DFT results

bare m-ZrO2(-111) surface, surface Zr atom (bonded to 6 O, and to Cl of the adsorbate; 1.3 Å below the adsorbate-free surface's top heavy atom; one of 2 alike) beside intact adsorbed BCl3, adsorbed at an areal density of 0.75/nm² | PBEsol ΔSCF on r²SCAN+rVV10 geometries (remark: its lab check passed, but had no case like this; less sure for a transition metal in a compound) | E_B(Zr 3d5/2) − E_B(substrate Zr 3d5/2): 0.04 eV